crystal	symmetry	system	functional	remark	highest-frequency Γ mode without LO–TO splitting [cm⁻¹]
MoCo2Pt	P4/mmm	-	SevenNet-0 (machine-learned potential)	without LO-TO splitting	193
tetragonal TiCuSiP	P4/nmm	-	MACE-MPA-0 (machine-learned potential)	without LO-TO splitting	336
tetragonal strontium palladium zinc germanide (Sr2Pd4ZnGe3)	P-4m2	-	SevenNet-0 (machine-learned potential)	without LO-TO splitting	178
triclinic C14H16Ag2N6O8	P-1	-	HSE06+D3(BJ)	without LO-TO splitting	3260
rhombohedral BaSrSbBr	R3m	-	rev-vdW-DF2	without LO-TO splitting	128
monoclinic Pd-Cd compound Pd2Cd	C2/m	-	HSE06 hybrid DFT	without LO-TO splitting	192
cubic methane	I-43m	under an applied pressure of 1.5 GPa	DFT-LDA	without LO-TO splitting	3059
tetragonal Mn-Co-Al compound MnCo2Al3	P4/mmm	-	DFT (PBEsol)	without LO-TO splitting	411
tetragonal cesium aluminum hydride (Cs2AlH5)	P4/mmm	-	DFT (PBEsol)	without LO-TO splitting	1468
cubic Ti-Cu compound TiCu5	F-43m	-	DFT (PBEsol)	without LO-TO splitting	402
AuSn2Te3	Immm	-	PET-OMat-S (machine-learned potential)	without LO-TO splitting	107
hexagonal GaSeF	P63mc	-	r2SCAN meta-GGA	without LO-TO splitting	311
orthorhombic Rh-Pt compound Rh7Pt	Fmm2	-	PET-OMat-S (machine-learned potential)	without LO-TO splitting	235
orthorhombic CuAgPtNiAl4	Pmmm	-	PET-OMat-S (machine-learned potential)	without LO-TO splitting	334
orthorhombic Al8Te3Se	Amm2	-	DFT (PBEsol)	without LO-TO splitting	396
SnTiVN4	Cmc21	-	GFN1-xTB (tight binding)	doubtful: it relaxed to a cell whose proportions differ from the given one's by over 8%; without LO-TO splitting	751